Computed values

TiCrCN (space group Pmmm)
functional: PET-OMat-S (machine-learned potential)
Hill-averaged shear modulus G_H: 129.9 GPa
aggregate Young's modulus Y (VRH): 322.5 GPa
Hill-averaged Poisson ratio: 0.241
v_L (polycrystal): 8.330 km/s
shear sound speed (polycrystalline): 4.862 km/s
Debye temperature derived from elastic moduli: 757.8 K

HfPdNi2Ge2 (space group P4mm), +2.4% shear strain between [100] and [001]
functional: DFT (PBEsol)
average DOS within approximately ±0.2 eV of the Fermi level: 0.984 states/eV per atom
elastic strain energy: 0.431 meV per atom
shear stress σ_s: 0.455 GPa

WHfO4 (space group Pc), +0.5% biaxial strain in the (001) plane
functional: MACE-MPA-0 (machine-learned potential)
elastic strain energy: 0.477 meV per atom
mean in-plane stress σ_∥ (positive = tensile): 1.369 GPa

AgCuNi2 (space group F-43m)
functional: r2SCAN meta-GGA
calculated energy gap: 0.00 eV

AlCoAg2 (space group Fm-3m)
functional: DFT (PBE)
remark: doubtful
average DOS within approximately ±0.2 eV of the Fermi level: 1.122 states/eV per atom
average band velocity magnitude at E_F: 2.756 10⁵ m/s
degree of spin polarisation around E_F: -68.29 %

AlIn2P3 (space group P3m1)
functional: DFT (PBEsol)
enthalpy of formation: -0.31 eV per atom

Si2CrMo2N5 (space group R3m)
functional: DFT (PBEsol)
remark: not the ground state; doubtful
average DOS within approximately ±0.2 eV of the Fermi level: 0.447 states/eV per atom
maximum local spin moment: 1.557 μB

RuVSi (space group F-43m)
functional: PET-OMat-S (machine-learned potential)
volume: 15.5 A^3/atom

SnCdSSe, sheet, -1.6% biaxial strain in its plane
functional: PET-OMat-S (machine-learned potential)
elastic strain energy: 1.785 meV per atom
average in-plane stress σ_2D (+ tensile, − compressive): -0.375 N/m

Sn2SSe, two-dimensional (2D) nanosheet, +3.2% uniaxial strain in its plane, at right angles to a shortest lattice vector, other dimensions held
functional: HSE06@PBE
calculated energy gap: 1.55 eV

V2HgO4 (space group I4_1/a)
functional: PBE+U
maximum local spin moment: 1.900 μB

LiSbTe2 (space group P-3m1), -2% uniaxial strain along [0001]
functional: DFT (PBEsol)
elastic strain energy: 1.465 meV per atom
tension-positive uniaxial stress: -0.831 GPa